Calculated properties

[DD-RSH-CAM] ZnInGaO4 (space group R3m, #160), Cd(In) (remark: this charge state isn't settled): displacement of the Cd atom from the lattice site (charge +1) = 0.11 Å